HSE06 predicts that a nearest-neighbor N<sub>C</sub>–Si<sub>C</sub> pair in cubic diamond (carbon) (charge 0, spin 1/2, about Cs symmetry) has a net spin on all the C atoms of 0.81 electrons, a net spin on all the N atoms of 0.18 electrons and a net spin on all the Si atoms of 0.00 electrons.
HSE06 gives a vanadium dopant on a Si site in 3C-silicon carbide (3C polytype, charge 0, spin 1/2, about D2d symmetry) a net spin on all the C atoms of -0.07 electrons, a net spin on all the Si atoms of 0.06 electrons and a net spin on all the V atoms of 1.01 electrons.
r2SCAN on HSE06 geometries gives C on O's site next to Sc on Hf's site in monoclinic HfO2 (P21/c) (charge +2, spin 1/2, on the O site with 3 Hf at a mean 2.08 Å, about C1 symmetry) a net spin on all the C atoms of 0.53 electrons, a net spin on all the Hf atoms of 0.17 electrons, a net spin on all the O atoms of 0.29 electrons and a net spin on all the Sc atoms of 0.00 electrons.